Calculated properties

1. CsAgOsBr6 in P312: r²SCAN+rVV10 shifted to the HSE06 gap refractive index in the long-wavelength limit 2.22, clamped-ion dielectric permittivity ε(∞) 4.92, optical constant n at 589 nm 1.66, optical anisotropy Δn in the long-wavelength limit 0.399, 589 nm birefringence 0.435, direct absorption edge (α = 1 μm⁻¹) 1.30 eV
2. Li2CeHgSe4 in P2/m: r²SCAN shifted to the HSE06 gap refractive index in the long-wavelength limit 3.07, clamped-ion dielectric permittivity ε(∞) 9.44, optical constant n at 589 nm 3.23, optical anisotropy Δn in the long-wavelength limit 0.239, 589 nm birefringence 0.834, direct absorption edge (α = 1 μm⁻¹) 1.10 eV
3. CsRbCdBr4 in Ama2: r²SCAN+rVV10 shifted to the HSE06 gap refractive index in the long-wavelength limit 1.71, clamped-ion dielectric permittivity ε(∞) 2.94, optical constant n at 589 nm 1.75, optical anisotropy Δn in the long-wavelength limit 0.014, 589 nm birefringence 0.015, Abbe value 30
4. C5H8IN3 in P2_1/c: r²SCAN+rVV10 shifted to the HSE06 gap refractive index in the long-wavelength limit 1.88, clamped-ion dielectric permittivity ε(∞) 3.53, optical constant n at 589 nm 2.00, optical anisotropy Δn in the long-wavelength limit 0.199, 589 nm birefringence 0.258, Abbe value 6.8
5. Bi3O4At in P4/mmm: r²SCAN shifted to the HSE06 gap with spin–orbit coupling refractive index in the long-wavelength limit 2.98, clamped-ion dielectric permittivity ε(∞) 8.85, optical constant n at 589 nm 2.96, optical anisotropy Δn in the long-wavelength limit 0.390, 589 nm birefringence 0.032, direct absorption edge (α = 1 μm⁻¹) 0.78 eV
6. NaCa2InCl8 in P2/m: r²SCAN+rVV10 shifted to the HSE06 gap refractive index in the long-wavelength limit 1.72, clamped-ion dielectric permittivity ε(∞) 2.95, optical constant n at 589 nm 1.74, optical anisotropy Δn in the long-wavelength limit 0.026, 589 nm birefringence 0.028, Abbe value 39
7. Cs4KI5 in I4/mmm: r²SCAN shifted to the HSE06 gap with spin–orbit coupling refractive index in the long-wavelength limit 1.70, clamped-ion dielectric permittivity ε(∞) 2.90, optical constant n at 589 nm 1.74, optical anisotropy Δn in the long-wavelength limit 0.000, 589 nm birefringence 0.000, Abbe value 26
8. C28H37N3O9 in P1: r²SCAN+rVV10 shifted to the HSE06 gap refractive index in the long-wavelength limit 1.72, clamped-ion dielectric permittivity ε(∞) 2.94, optical constant n at 589 nm 1.76, optical anisotropy Δn in the long-wavelength limit 0.258, 589 nm birefringence 0.298, Abbe value 18
9. RaSr2In6O12 in P-6: r²SCAN shifted to the HSE06 gap refractive index in the long-wavelength limit 2.00, clamped-ion dielectric permittivity ε(∞) 3.99, optical constant n at 589 nm 2.05, optical anisotropy Δn in the long-wavelength limit 0.035, 589 nm birefringence 0.034, Abbe value 27
10. Ag2AuGaF6 in C2/m: r²SCAN shifted to the HSE06 gap refractive index in the long-wavelength limit 1.87, clamped-ion dielectric permittivity ε(∞) 3.50, optical constant n at 589 nm 1.95, optical anisotropy Δn in the long-wavelength limit 0.244, 589 nm birefringence 0.332, Abbe value 13
11. AuRhS2 in R-3m: r²SCAN shifted to the HSE06 gap refractive index in the long-wavelength limit 3.24, clamped-ion dielectric permittivity ε(∞) 10.5, optical constant n at 589 nm 3.81, optical anisotropy Δn in the long-wavelength limit 0.228, 589 nm birefringence 0.476, direct absorption edge (α = 1 μm⁻¹) 2.34 eV
12. C20H19ClN2O in P1: r²SCAN+rVV10 shifted to the HSE06 gap refractive index in the long-wavelength limit 1.82, clamped-ion dielectric permittivity ε(∞) 3.32, optical constant n at 589 nm 1.88, optical anisotropy Δn in the long-wavelength limit 0.263, 589 nm birefringence 0.322, Abbe value 17